First-principles data

DFT-PBEsol run on tetragonal La5As4Bi in I4/mmm finished: E_f = -1.41 eV/atom
HLE16 run on orthorhombic MgZn4Se4Te in Imm2 finished: average electron effective mass = 0.20 m₀
MACE-MPA-0 (machine-learned potential) run on Zn5STe4 in Imm2 (remark: without LO-TO splitting) finished: top zone-centre optical mode = 270 cm^-1
DFT-r2SCAN run on monoclinic CoPt2Ni4 in C2/m, (110) surface, 10.0 Å slab finished: net spin moment = 0.85 μB per atom
DFT-HSE06 run on tetragonal Ca3Mg4La in P4/mmm, (110) surface, 11.1 Å slab finished: electron work function = 3.07 eV
DFT-PBEsol run on tetragonal MgVO2 in I41/amd, Sr_Mg, 1 out of 8 (remark: doubtful) finished: cell spin magnetic moment = 0.125 Bohr magnetons, largest local magnetic moment (spin contribution) = 2.099 Bohr magnetons
mBEEF run on CrB-type tantalum monoboride, Cl_B, doped with 12.5% chlorine finished: average DOS within approximately ±0.4 eV of the Fermi level = 0.306 states/eV per atom
BEEF-vdW run on Mg3ScZn8 in P3m1, neutral Zn vacancy (site 1 of 4), 36-atom cell finished: average DOS within approximately ±0.4 eV of the Fermi level = 0.368 states/eV per atom